Crystal & Space group & Case & Theory & Formation energy [eV per atom] \\
\hline
tetragonal BaIn2SiSe6 & I422, tetragonal & - & r2SCAN+rVV10 & -0.97 \\
tetragonal LaCoGe & P4/nmm, tetragonal & without spin polarization & DFT (r2SCAN) & -0.54 \\
tetragonal hafnium silicon selenide & P4/nmm, tetragonal & - & DFT-PBE & -0.99 \\
orthorhombic Pb3Mg4TiO12 & Pbca, orthorhombic & - & r2SCAN+rVV10 & -2.16 \\